Calculated properties

Q: What does LAK give for Pb5Sn2S5Se2 (R3m) (remark: doubtful: it includes the strain energy of another functional's geometry)?
A: The formation energy from the elements is -0.6 eV per atom.

Q: What does DFT-r2SCAN give for BaGaTaO5 (C2/c, #15)?
A: The formation energy from the elements is -2.9 eV per atom.

Q: What does SCAN give for Ga2Al2P3Sb (R3m) (remark: doubtful: it includes the strain energy of another functional's geometry)?
A: The formation energy from the elements is -0.4 eV per atom.

Q: What does optB86b-vdW give for In2BC2 (I4/mmm, #139)?
A: The formation energy from the elements is 0.8 eV per atom.

Q: What does SevenNet-0 (machine-learned potential) give for BaRh2Cu3 (P6/mmm, #191)?
A: The formation energy from the elements is -0.1 eV per atom.

Q: What does DFT-PBEsol give for PdCu2Al (F-43m, #216)?
A: The formation energy from the elements is -0.4 eV per atom.

Task: estimate the r2SCAN+rVV10 result for YIn2GaN4 (Pmm2, #25).
Answer: formation energy from the elements -0.6 eV per atom

Task: estimate the DFT-HSE06 result for ZrZnInAl (Pmmm, #47).
Answer: formation energy from the elements -0.4 eV per atom

Task: estimate the DFT-HSE06 result for Ga4PAs3 (R3m) (remark: doubtful: it includes the strain energy of another functional's geometry).
Answer: formation energy from the elements -0.5 eV per atom

Task: estimate the PET-OMat-S (machine-learned potential) result for CaPdRuGe2 (I-4m2, #119).
Answer: formation energy from the elements -0.6 eV per atom

Q: What does DFT (LDA) give for Y4AgAl3 (I4/mmm, #139)?
A: The formation energy from the elements is -0.4 eV per atom.

Task: estimate the PET-OMat-S (machine-learned potential) result for Mg2NiAl3 (P6_3/mmc, #194).
Answer: formation energy from the elements -0.2 eV per atom

Task: estimate the optB88-vdW result for Hf3Ru2Ni (P4/mmm, #123) (remark: doubtful: it includes the strain energy of another functional's geometry).
Answer: formation energy from the elements -0.7 eV per atom

Task: estimate the DFT-r2SCAN result for Nb3AsN (Pm-3m, #221).
Answer: formation energy from the elements -0.6 eV per atom

Task: estimate the vdW-DF-cx result for Zn3V2O8 (P-1, #2) (remark: doubtful: it includes the strain energy of another functional's geometry).
Answer: formation energy from the elements -2.1 eV per atom

Task: estimate the DFT-r2SCAN result for GaAl2N3 (Cmc21).
Answer: formation energy from the elements -1.4 eV per atom

Q: What does r2SCAN+rVV10 give for KHSe (I4mm, #107)?
A: The formation energy from the elements is -0.8 eV per atom.
In experiments on KHSe (R-3m), the formation enthalpy is -35.9 kcal/mol (298 K).

Task: estimate the PET-OMat-S (machine-learned potential) result for Ce4Mn4Si3Ge (I4mm, #107).
Answer: formation energy from the elements -0.5 eV per atom

Q: What does DFT-r2SCAN give for Cu4AgAl5 (P4/mmm, #123)?
A: The formation energy from the elements is -0.1 eV per atom.

Q: What does LAK give for Ti2PtRuSi2 (Pmn2_1, #31) (remark: doubtful: it includes the strain energy of another functional's geometry)?
A: The formation energy from the elements is -0.9 eV per atom.

Q: What does DFT (LDA) give for InAl3NAs3 (P3m1)?
A: The formation energy from the elements is -0.3 eV per atom.

Task: estimate the SevenNet-0 (machine-learned potential) result for CuAs3O8 (C2/m).
Answer: formation energy from the elements -1.0 eV per atom

Task: estimate the DFT-HSE06 result for Sn2Se2S (Pm, #6) (remark: doubtful: it includes the strain energy of another functional's geometry).
Answer: formation energy from the elements -0.3 eV per atom

Q: What does optB86b-vdW give for Al7As2Sb5 (R3m) (remark: doubtful: it includes the strain energy of another functional's geometry)?
A: The formation energy from the elements is -0.2 eV per atom.

Task: estimate the DFT-HSE06 result for NbVO5 (Ama2, #40).
Answer: formation energy from the elements -2.5 eV per atom

Task: estimate the rVV10 result for SnGeSSe3 (P3m1, #156).
Answer: formation energy from the elements -0.2 eV per atom

Task: estimate the SevenNet-0+D3(BJ) (machine-learned potential) result for Li4BaP2 (R-3m, #166).
Answer: formation energy from the elements -0.9 eV per atom

Task: estimate the PET-MAD-S 1.6 (machine-learned potential) result for HfMoTi2N4 (Pmmm, #47).
Answer: formation energy from the elements -1.5 eV per atom

Q: What does DFT-PBEsol give for ScCuO2 (P-42_1m, #113)?
A: The formation energy from the elements is -2.2 eV per atom.

Task: estimate the SCAN+rVV10 result for SnWS2Se2 (Cm, #8) (remark: doubtful: it includes the strain energy of another functional's geometry).
Answer: formation energy from the elements -0.2 eV per atom

Q: What does DFT-PBEsol give for Pb4CdSe2Te3 (R3m, #160)?
A: The formation energy from the elements is -0.4 eV per atom.

Task: estimate the rev-vdW-DF2 result for YWN3 (Pmc2_1, #26) (remark: doubtful: it includes the strain energy of another functional's geometry).
Answer: formation energy from the elements -1.1 eV per atom